DFT results

LiNa3I4 in I-42m by PBEsol => hole effective mass mh* harmonically averaged over directions 1.192 m_0, arithmetic mean of the Voigt and Reuss shear moduli 1.89 GPa, Young's modulus E in the Hill approximation 5.40 GPa, elastic constant C11 14.04 GPa, elastic constant C12 11.72 GPa, elastic constant C13 11.68 GPa
Cu2AgB in R3m by PBEsol => electronic density of states near the Fermi level (within about 0.2 eV) 0.346 states/eV per atom, arithmetic mean of the Voigt and Reuss shear moduli 42.56 GPa, Young's modulus E in the Hill approximation 116.3 GPa, elastic constant C11 196.1 GPa, elastic constant C12 107.2 GPa, elastic constant C13 120.3 GPa
Au5BiF8 in C2/m by SOGGA11 => hole effective mass mh* harmonically averaged over directions 1.011 m_0
SnAgGe in F-43m, at the lattice parameters of SnPtGe by LDA => electronic density of states near the Fermi level (within about 0.2 eV) 0.512 states/eV per atom
ordered HgBr1.5I0.5 in Pmm2 by r2SCAN+D3(BJ) => volume per atom 34.8 Å^3/atom
Na2LiAu3C6 in R32 by BLYP => volume per atom 21.4 Å^3/atom
Ti2Ga3N5 in Imm2, at the lattice parameters of Sc2Ga3N5 by r2SCAN => lowest q = 0 optical phonon frequency ν_opt (minus sign if imaginary) 105.4 1/cm
NbAgCo4 in F-43m by LDA => electronic density of states near the Fermi level (within about 0.2 eV) 1.428 states/eV per atom, spin polarization around the Fermi energy -51.33 %, maximum atom-resolved spin moment 0.679 μB